Q: What does r2SCAN meta-GGA give for GaAs (F-43m) with Sn on 3.12% of the Ga sites (6.9×10²⁰ cm⁻³) (periodic array of neutral dopants, at the undoped r2SCAN lattice, no spin-orbit coupling) (remark: not checked against measurements)?
A: The dopant scattering potential for electrons (rms matrix element times cell volume, between states 0.96 Å⁻¹ apart and 0.42 eV from the band edge) is 44 eV Å³.

Q: What does r2SCAN meta-GGA give for 0.781 at.% Ge-substituted Si (Fd-3m, impurity density 3.9×10²⁰ cm⁻³) (neutral dopants in a periodic supercell, undoped r2SCAN lattice parameters, without SOC) (remark: not checked against measurements)?
A: The dopant scattering potential for electrons (rms matrix element times cell volume, between states 0.58 Å⁻¹ apart and 0.04 eV from the band edge) is 12 eV Å³.

Q: What does TASK on r²SCAN geometries give for Mg-doped ZnO (P63mc, 6.25% of Zn sites substituted, 2.6×10²¹ cm⁻³) (neutral dopants in a periodic supercell, undoped r2SCAN lattice parameters, without SOC) (remark: not checked against measurements)?
A: The dopant scattering potential for electrons (rms matrix element times cell volume, between states 0.60 Å⁻¹ apart and 1.05 eV from the band edge) is 32 eV Å³.

Task: estimate the HSE06 on r²SCAN geometries result for In2O3 (Ia-3) with Lu on 3.12% of the In sites (9.5×10²⁰ cm⁻³) (periodic array of neutral dopants, site beside 6 O, at the undoped r2SCAN lattice, site symmetry 2, no spin-orbit coupling) (remark: not checked against measurements; another form is close in energy, and other methods may prefer it).
Answer: dopant scattering potential for electrons (rms matrix element times cell volume, between states 0.62 Å⁻¹ apart and 1.21 eV from the band edge) 47 eV Å³

Q: What does LAK on r²SCAN geometries give for F-substituted InGaZnO₄ (R3m, 2.78% of the O sublattice, 1.4×10²¹ cm⁻³) (crystal with Ga and Zn in separate layers, periodic array of neutral dopants, site beside 1 Ga and 3 Zn, at the undoped r2SCAN lattice, site symmetry m, no spin-orbit coupling) (remark: not checked against measurements; another form is close in energy, and other methods may prefer it)?
A: The dopant scattering potential for electrons (rms matrix element times cell volume, between states 0.73 Å⁻¹ apart and 1.51 eV from the band edge) is 15 eV Å³.

Q: What does r2SCAN meta-GGA give for Be-doped ZnO (P63mc, 6.25% of Zn sites substituted, 2.6×10²¹ cm⁻³) (neutral dopants in a periodic supercell, undoped r2SCAN lattice parameters, without SOC) (remark: not checked against measurements)?
A: The dopant scattering potential for electrons (rms matrix element times cell volume, between states 0.60 Å⁻¹ apart and 1.05 eV from the band edge) is 33 eV Å³.

Task: estimate the r2SCAN meta-GGA result for InGaZnO4 (R3m) with Hf on 25% of the In sites (3.1×10²¹ cm⁻³) (crystal with Ga and Zn in separate layers, periodic array of neutral dopants, at the undoped r2SCAN lattice, no spin-orbit coupling) (remark: not checked against measurements).
Answer: dopant scattering potential for electrons (rms matrix element times cell volume, between states 1.12 Å⁻¹ apart and 2.69 eV from the band edge) 21 eV Å³

Task: estimate the r2SCAN meta-GGA result for Ta-substituted InGaZnO₄ (R3m, 11.1% of the Ga sublattice, 1.4×10²¹ cm⁻³) (host crystal with unmixed Ga and Zn layers at its undoped r2SCAN lattice constants, regularly spaced neutral dopants, without spin-orbit effects) (remark: not checked against measurements).
Answer: dopant scattering potential for electrons (rms matrix element times cell volume, between states 0.73 Å⁻¹ apart and 1.51 eV from the band edge) 56 eV Å³

Task: estimate the HSE06 on r²SCAN geometries result for GaAs (space group F-43m) doped with 6.9×10²⁰ cm⁻³ N occupying 3.12% of the As sublattice (neutral dopants in a periodic supercell, undoped r2SCAN lattice parameters, without SOC) (remark: not checked against measurements).
Answer: dopant scattering potential for electrons (rms matrix element times cell volume, between states 0.96 Å⁻¹ apart and 0.42 eV from the band edge) 290 eV Å³

Q: What does TASK on r²SCAN geometries give for SiGe (F-43m) with Sn on 0.926% of the Ge sites (2.2×10²⁰ cm⁻³) (ordered alloy, periodic array of neutral dopants, at the undoped r2SCAN lattice, no spin-orbit coupling) (remark: not checked against measurements)?
A: The dopant scattering potential for electrons (rms matrix element times cell volume, between states 0.38 Å⁻¹ apart and 0.00 eV from the band edge) is 22 eV Å³.

Q: What does TASK on r²SCAN geometries give for Si₃Ge in the P-4m2 structure with 12.5% As occupancy of the Ge sublattice (1.5×10²¹ cm⁻³) (long-range-ordered alloy, regularly spaced neutral dopants, constrained to the pristine r2SCAN cell, no SO coupling) (remark: not checked against measurements)?
A: The dopant scattering potential for electrons (rms matrix element times cell volume, between states 1.14 Å⁻¹ apart and 0.20 eV from the band edge) is 72 eV Å³.

Q: What does HSE06 on r²SCAN geometries give for InAs (space group F-43m) doped with Sn to 1.1×10²¹ cm⁻³ (6.25% substitution of In) (periodic dopant array, charge state q = 0, cell fixed to the undoped r2SCAN+rVV10 lattice, no SOC) (remark: not checked against measurements)?
A: The dopant scattering potential for electrons (rms matrix element times cell volume, between states 1.03 Å⁻¹ apart and 1.19 eV from the band edge) is 89 eV Å³.

Task: estimate the LAK on r²SCAN geometries result for InGaZnO4 (R3m) with Lu on 25% of the In sites (3.1×10²¹ cm⁻³) (crystal with Ga and Zn in separate layers, periodic array of neutral dopants, at the undoped r2SCAN lattice, no spin-orbit coupling) (remark: not checked against measurements).
Answer: dopant scattering potential for electrons (rms matrix element times cell volume, between states 1.12 Å⁻¹ apart and 2.69 eV from the band edge) 11 eV Å³

Q: What does TASK on r²SCAN geometries give for InP (space group F-43m) doped with 6.1×10²⁰ cm⁻³ S occupying 3.12% of the P sublattice (periodic dopant array, charge state q = 0, cell fixed to the undoped r2SCAN+rVV10 lattice, no SOC) (remark: not checked against measurements)?
A: The dopant scattering potential for electrons (rms matrix element times cell volume, between states 0.93 Å⁻¹ apart and 0.90 eV from the band edge) is 110 eV Å³.

Q: What does LAK on r²SCAN geometries give for β-Ga2O3 (C2/m) with S on 5.56% of the O sites (3.2×10²¹ cm⁻³) (periodic array of neutral dopants, site beside 3 Ga (1 of them tetrahedral), at the undoped r2SCAN lattice, no spin-orbit coupling) (remark: not checked against measurements)?
A: The dopant scattering potential for electrons (rms matrix element times cell volume, between states 0.87 Å⁻¹ apart and 1.74 eV from the band edge) is 17 eV Å³.

Q: What does TASK on r²SCAN geometries give for InAs (space group F-43m) doped with 6.6×10²⁰ cm⁻³ S occupying 3.7% of the As sublattice (periodic dopant array, charge state q = 0, cell fixed to the undoped r2SCAN+rVV10 lattice, no SOC) (remark: not checked against measurements)?
A: The dopant scattering potential for electrons (rms matrix element times cell volume, between states 0.60 Å⁻¹ apart and 1.21 eV from the band edge) is 140 eV Å³.

Q: What does TASK on r²SCAN geometries give for heavily tin-doped β-Ga₂O₃ (C2/m) with dopants occupying 4.17% of the gallium sites (1.6×10²¹ atoms/cm³) (ordered neutral dopants, site CN = 6 (O neighbors), undoped-host lattice (r2SCAN), site sym. m, w/o SOC) (remark: not checked against measurements)?
A: The dopant scattering potential for electrons (rms matrix element times cell volume, between states 0.67 Å⁻¹ apart and 1.21 eV from the band edge) is 94 eV Å³.

Task: estimate the r2SCAN meta-GGA result for antimony-doped 4H-SiC (P6_3mc) with [Sb_Si] = 7.6×10²⁰ cm⁻³ (1.56% of that sublattice) (periodically repeated neutral dopants, h site coordinated by 4 C, r2SCAN lattice constants of the pristine host, site symmetry 3m, no SOC) (remark: not checked against measurements; another form is close in energy, and other methods may prefer it).
Answer: dopant scattering potential for electrons (rms matrix element times cell volume, between states 1.18 Å⁻¹ apart and 0.00 eV from the band edge) 3 eV Å³

Task: estimate the r2SCAN meta-GGA result for Sn-doped Si₃Ge (P-4m2, 3.12% of Ge sites substituted, 3.8×10²⁰ cm⁻³) (long-range-ordered alloy, regularly spaced neutral dopants, constrained to the pristine r2SCAN cell, no SO coupling) (remark: not checked against measurements).
Answer: dopant scattering potential for electrons (rms matrix element times cell volume, between states 0.57 Å⁻¹ apart and 0.21 eV from the band edge) 2 eV Å³

Q: What does r2SCAN meta-GGA give for Nb-substituted In₂O₃ (Ia-3, 3.12% of In atoms replaced, dopant density 9.5×10²⁰ cm⁻³) (neutral dopant in a periodic supercell, site coordinated by 6 O, undoped r2SCAN lattice parameters, site symmetry 2, without SOC) (remark: not checked against measurements; another form is close in energy, and other methods may prefer it)?
A: The dopant scattering potential for electrons (rms matrix element times cell volume, between states 0.62 Å⁻¹ apart and 1.21 eV from the band edge) is 37 eV Å³.

Task: estimate the LAK on r²SCAN geometries result for Ti-substituted InGaZnO₄ (R3m, 25% of the Zn sublattice, 3.1×10²¹ cm⁻³) (host crystal with unmixed Ga and Zn layers at its undoped r2SCAN lattice constants, regularly spaced neutral dopants, without spin-orbit effects) (remark: not checked against measurements; dopant states pin the Fermi level, so the carrier count is an estimate).
Answer: dopant scattering potential for electrons (rms matrix element times cell volume, between states 1.12 Å⁻¹ apart and 2.69 eV from the band edge) 8 eV Å³

Q: What does HSE06 on r²SCAN geometries give for Zr-substituted InGaZnO₄ (R3m, 11.1% of the Zn sublattice, 1.4×10²¹ cm⁻³) (host crystal with unmixed Ga and Zn layers at its undoped r2SCAN lattice constants, regularly spaced neutral dopants, without spin-orbit effects) (remark: not checked against measurements)?
A: The dopant scattering potential for electrons (rms matrix element times cell volume, between states 0.73 Å⁻¹ apart and 1.51 eV from the band edge) is 9 eV Å³.

Q: What does r2SCAN meta-GGA give for Si-substituted In₂O₃ (Ia-3, 3.12% of In atoms replaced, dopant density 9.5×10²⁰ cm⁻³) (neutral dopant in a periodic supercell, site coordinated by 6 O, undoped r2SCAN lattice parameters, site symmetry -3, without SOC) (remark: not checked against measurements; another form is close in energy, and other methods may prefer it)?
A: The dopant scattering potential for electrons (rms matrix element times cell volume, between states 0.62 Å⁻¹ apart and 1.21 eV from the band edge) is 15 eV Å³.

Task: estimate the LAK on r²SCAN geometries result for 4H-SiC (P63mc) with As on 2.08% of the Si sites (1.0×10²¹ cm⁻³) (periodic array of neutral dopants, site beside 4 C (quasi-cubic), at the undoped r2SCAN lattice, site symmetry 3m, no spin-orbit coupling) (remark: not checked against measurements; another form is close in energy, and other methods may prefer it).
Answer: dopant scattering potential for electrons (rms matrix element times cell volume, between states 1.18 Å⁻¹ apart and 0.00 eV from the band edge) 20 eV Å³

Q: What does r2SCAN meta-GGA give for GaAs (space group F-43m) doped with 6.9×10²⁰ cm⁻³ Se occupying 3.12% of the As sublattice (neutral dopants in a periodic supercell, undoped r2SCAN lattice parameters, without SOC) (remark: not checked against measurements)?
A: The dopant scattering potential for electrons (rms matrix element times cell volume, between states 0.96 Å⁻¹ apart and 0.42 eV from the band edge) is 63 eV Å³.

Task: estimate the r2SCAN meta-GGA result for heavily germanium-doped β-Ga₂O₃ (C2/m) with dopants occupying 4.17% of the gallium sites (1.6×10²¹ atoms/cm³) (ordered neutral dopants, site CN = 4 (O neighbors), undoped-host lattice (r2SCAN), site sym. m, w/o SOC) (remark: not checked against measurements; another form is close in energy, and other methods may prefer it).
Answer: dopant scattering potential for electrons (rms matrix element times cell volume, between states 0.67 Å⁻¹ apart and 1.21 eV from the band edge) 66 eV Å³

Q: What does r2SCAN meta-GGA give for As-doped Si₃Ge (P-4m2, 1.56% of Ge sites substituted, 1.9×10²⁰ cm⁻³) (long-range-ordered alloy, regularly spaced neutral dopants, constrained to the pristine r2SCAN cell, no SO coupling) (remark: not checked against measurements)?
A: The dopant scattering potential for electrons (rms matrix element times cell volume, between states 0.40 Å⁻¹ apart and 0.20 eV from the band edge) is 60 eV Å³.

Task: estimate the LAK on r²SCAN geometries result for InGaZnO4 (R3m) with H on 2.78% of the O sites (1.4×10²¹ cm⁻³) (crystal with Ga and Zn in separate layers, periodic array of neutral dopants, site beside 1 Ga and 3 Zn, at the undoped r2SCAN lattice, site symmetry m, no spin-orbit coupling) (remark: not checked against measurements).
Answer: dopant scattering potential for electrons (rms matrix element times cell volume, between states 0.73 Å⁻¹ apart and 1.51 eV from the band edge) 110 eV Å³

Q: What does TASK on r²SCAN geometries give for Si (Fd-3m) substitutionally doped with 1.5×10²¹ cm⁻³ Bi (3.12 at.%) (neutral dopants in a periodic supercell, undoped r2SCAN lattice parameters, without SOC) (remark: not checked against measurements)?
A: The dopant scattering potential for electrons (rms matrix element times cell volume, between states 1.15 Å⁻¹ apart and 0.13 eV from the band edge) is 71 eV Å³.

Task: estimate the TASK on r²SCAN geometries result for Si3Ge (P-4m2) with P on 12.5% of the Ge sites (1.5×10²¹ cm⁻³) (ordered alloy, periodic array of neutral dopants, at the undoped r2SCAN lattice, no spin-orbit coupling) (remark: not checked against measurements).
Answer: dopant scattering potential for electrons (rms matrix element times cell volume, between states 1.14 Å⁻¹ apart and 0.20 eV from the band edge) 22 eV Å³

Task: estimate the TASK on r²SCAN geometries result for nitrogen-doped 3C-SiC (F-43m) with [N_C] = 7.6×10²⁰ cm⁻³ (1.56% of that sublattice) (neutral dopants in a periodic supercell, undoped r2SCAN lattice parameters, without SOC) (remark: not checked against measurements).
Answer: dopant scattering potential for electrons (rms matrix element times cell volume, between states 1.44 Å⁻¹ apart and 0.00 eV from the band edge) 55 eV Å³

Task: estimate the TASK on r²SCAN geometries result for Sc-doped β-Ga₂O₃ (C2/m, 1.67% of Ga sites substituted, 6.3×10²⁰ cm⁻³) (uncharged dopants in a regular array, each next to 6 oxygen atoms, r2SCAN lattice as before doping, SOC ignored) (remark: not checked against measurements).
Answer: dopant scattering potential for electrons (rms matrix element times cell volume, between states 0.56 Å⁻¹ apart and 0.92 eV from the band edge) 42 eV Å³